DFT results

| Formula | Symmetry | Method | Result |
|---|---|---|---|
| tetragonal Ti-Nb-Pd-Zn compound TiNbPdZn | P4mm | r2SCAN | mean Bader basin volume V_Bader of Ti 11.7 Å3; mean Bader basin volume V_Bader of Nb 19.5 Å3; mean Bader basin volume V_Bader of Pd 18.3 Å3; mean Bader basin volume V_Bader of Zn 13.8 Å3 |
| monoclinic Zr-Ti-Ru compound ZrTi4Ru | C2/m | r2SCAN | mean Bader basin volume V_Bader of Zr 17.2 Å3; mean Bader basin volume V_Bader of Ti 14.6 Å3; mean Bader basin volume V_Bader of Ru 27.8 Å3 |
| orthorhombic Ti-Co-Ir compound Ti6Co5Ir | Immm | r2SCAN | mean Bader basin volume V_Bader of Ti 9.7 Å3; mean Bader basin volume V_Bader of Co 16.5 Å3; mean Bader basin volume V_Bader of Ir 23.2 Å3 |
| hexagonal Hf-Ta-Pd compound HfTaPd6 | P6_3/mmc | r2SCAN | mean Bader basin volume V_Bader of Hf 12.3 Å3; mean Bader basin volume V_Bader of Ta 13.3 Å3; mean Bader basin volume V_Bader of Pd 16.4 Å3 |
| orthorhombic CsCaCrF6 (cesium calcium chromium fluoride) | Imma | r2SCAN+U | mean Bader basin volume V_Bader of Cs 39.4 Å3; mean Bader basin volume V_Bader of Ca 11.8 Å3; mean Bader basin volume V_Bader of Cr 7.4 Å3; mean Bader basin volume V_Bader of F 16.1 Å3 |
| monoclinic Y-Ni-Ag compound Y3NiAg | C2/m | r2SCAN | mean Bader basin volume V_Bader of Y 20.3 Å3; mean Bader basin volume V_Bader of Ni 28.1 Å3; mean Bader basin volume V_Bader of Ag 34.7 Å3 |
| monoclinic Sc3Se2S2 | C2/m | r2SCAN | mean Bader basin volume V_Bader of Sc 10.6 Å3; mean Bader basin volume V_Bader of Se 31.4 Å3; mean Bader basin volume V_Bader of S 28.8 Å3 |
| monoclinic RbLiAcCl5 (rubidium lithium actinium chloride) | C2/c | r2SCAN+rVV10 | mean Bader basin volume V_Bader of Rb 29.7 Å3; mean Bader basin volume V_Bader of Li 3.8 Å3; mean Bader basin volume V_Bader of Ac 24.6 Å3; mean Bader basin volume V_Bader of Cl 38.8 Å3 |
| orthorhombic Y5Pd4Si6 (yttrium palladium silicide) | Immm | r2SCAN | mean Bader basin volume V_Bader of Y 15.2 Å3; mean Bader basin volume V_Bader of Pd 21.5 Å3; mean Bader basin volume V_Bader of Si 20.0 Å3 |
| monoclinic La-Cu-Ag compound La3Cu2Ag4 | C2/m | r2SCAN | mean Bader basin volume V_Bader of La 23.4 Å3; mean Bader basin volume V_Bader of Cu 20.4 Å3; mean Bader basin volume V_Bader of Ag 25.2 Å3 |
| orthorhombic Cr-Fe-Ir compound Cr2FeIr6 | Fmmm | r2SCAN | mean Bader basin volume V_Bader of Cr 9.1 Å3; mean Bader basin volume V_Bader of Fe 9.8 Å3; mean Bader basin volume V_Bader of Ir 15.8 Å3 |
| rhombohedral CsNaGa2H8 (cesium sodium gallium hydride) | R-3 | r2SCAN | mean Bader basin volume V_Bader of Cs 39.2 Å3; mean Bader basin volume V_Bader of Na 10.5 Å3; mean Bader basin volume V_Bader of Ga 17.5 Å3; mean Bader basin volume V_Bader of H 14.2 Å3 |
| orthorhombic La-Cu-Au compound La6Cu2Au | Immm | r2SCAN | mean Bader basin volume V_Bader of La 29.7 Å3; mean Bader basin volume V_Bader of Cu 24.8 Å3; mean Bader basin volume V_Bader of Au 37.9 Å3 |
| tetragonal Ni15SnGe4 (nickel tin germanide) | P4/mmm | r2SCAN | mean Bader basin volume V_Bader of Ni 10.8 Å3; mean Bader basin volume V_Bader of Sn 14.3 Å3; mean Bader basin volume V_Bader of Ge 12.4 Å3 |
| SrCuNb2O6F | I-4m2 | r2SCAN | mean Bader basin volume V_Bader of Sr 15.2 Å3; mean Bader basin volume V_Bader of Cu 13.8 Å3; mean Bader basin volume V_Bader of Nb 9.7 Å3; mean Bader basin volume V_Bader of O 14.3 Å3; mean Bader basin volume V_Bader of F 11.3 Å3 |
| orthorhombic Mg-Zn-Ga compound Mg3ZnGa2 | Ibam | r2SCAN | mean Bader basin volume V_Bader of Mg 7.4 Å3; mean Bader basin volume V_Bader of Zn 19.6 Å3; mean Bader basin volume V_Bader of Ga 36.5 Å3 |
| rhombohedral La6ScTe8 (lanthanum scandium telluride) | R-3 | r2SCAN+rVV10 | mean Bader basin volume V_Bader of La 25.1 Å3; mean Bader basin volume V_Bader of Sc 13.1 Å3; mean Bader basin volume V_Bader of Te 41.6 Å3 |
| BN2H7 | Pbcn | r2SCAN+rVV10 | mean Bader basin volume V_Bader of B 3.1 Å3; mean Bader basin volume V_Bader of N 12.5 Å3; mean Bader basin volume V_Bader of H 6.4 Å3 |
| trigonal LaAgP2Se6 | P-31c | r2SCAN+rVV10 | mean Bader basin volume V_Bader of Ag 20.4 Å3; mean Bader basin volume V_Bader of La 22.3 Å3; mean Bader basin volume V_Bader of P 15.0 Å3; mean Bader basin volume V_Bader of Se 33.0 Å3 |
| cubic V-W-Co compound V6WCo | Pm-3 | r2SCAN | mean Bader basin volume V_Bader of V 11.3 Å3; mean Bader basin volume V_Bader of W 21.6 Å3; mean Bader basin volume V_Bader of Co 16.7 Å3 |
| hexagonal Ba-Zn compound BaZn5 | P6/mmm | r2SCAN | mean Bader basin volume V_Bader of Ba 25.8 Å3; mean Bader basin volume V_Bader of Zn 18.4 Å3 |
| monoclinic Cs2GeTe2S | C2/m | r2SCAN+rVV10 | mean Bader basin volume V_Bader of Cs 40.9 Å3; mean Bader basin volume V_Bader of Ge 17.5 Å3; mean Bader basin volume V_Bader of Te 55.8 Å3; mean Bader basin volume V_Bader of S 35.1 Å3 |
| wurtzite beryllium telluride | - | r2SCAN | mean Bader basin volume V_Bader of Be 3.0 Å3; mean Bader basin volume V_Bader of Te 42.3 Å3 |
| orthorhombic Y3InO (yttrium indium oxide) | Ama2 | r2SCAN+rVV10 | mean Bader basin volume V_Bader of Y 20.7 Å3; mean Bader basin volume V_Bader of In 49.5 Å3; mean Bader basin volume V_Bader of O 13.4 Å3 |
| orthorhombic CmCr2B6 | Immm | r2SCAN | mean atomic basin volume of curium from Bader analysis 16.5 Å3; mean Bader basin volume V_Bader of Cr 8.5 Å3; mean Bader basin volume V_Bader of B 8.2 Å3 |
| tetragonal Zr-Pt-In compound ZrPt2In7 | I4/mmm | r2SCAN | mean Bader basin volume V_Bader of Zr 17.8 Å3; mean Bader basin volume V_Bader of Pt 25.0 Å3; mean Bader basin volume V_Bader of In 21.8 Å3 |
| tetragonal V-Rh-Pd compound VRh2Pd | P4/mmm | r2SCAN | mean Bader basin volume V_Bader of V 9.4 Å3; mean Bader basin volume V_Bader of Rh 15.3 Å3; mean Bader basin volume V_Bader of Pd 14.9 Å3 |
| BaAl4O7 | Pnma | r2SCAN | mean Bader basin volume V_Bader of Ba 25.1 Å3; mean Bader basin volume V_Bader of Al 3.5 Å3; mean Bader basin volume V_Bader of O 17.8 Å3 |
| orthorhombic Ba-Rh-Zn compound Ba2RhZn3 | Fmmm | r2SCAN | mean Bader basin volume V_Bader of Ba 28.7 Å3; mean Bader basin volume V_Bader of Rh 30.1 Å3; mean Bader basin volume V_Bader of Zn 24.5 Å3 |
| hexagonal Y-Pt-In compound YPt2In3 | P6/mmm | r2SCAN | mean Bader basin volume V_Bader of Y 18.1 Å3; mean Bader basin volume V_Bader of Pt 24.2 Å3; mean Bader basin volume V_Bader of In 20.3 Å3 |
| orthorhombic Dy2RuB6 (dysprosium ruthenium boride) | Pbam | r2SCAN | mean Bader basin volume V_Bader of Dy 13.4 Å3; mean Bader basin volume V_Bader of Ru 14.6 Å3; mean Bader basin volume V_Bader of B 9.1 Å3 |
| tetragonal V-Ir-Pd compound V5Ir4Pd | P4/mmm | r2SCAN | mean Bader basin volume V_Bader of V 9.5 Å3; mean Bader basin volume V_Bader of Ir 18.1 Å3; mean Bader basin volume V_Bader of Pd 17.8 Å3 |